Simulation summary

1. TiVC2 (R-3m): PBEsol volume 9.3 Å³ per atom
2. Cu2Ga2Te3S (C2): HSE06 calculated least direct gap 1.48 eV
3. PbSi7 (P-43m): r2SCAN magnetic moment 0.00 μB per atom
4. ScZr4Te8 (R-3m): r2SCAN formation energy -1.12 eV per atom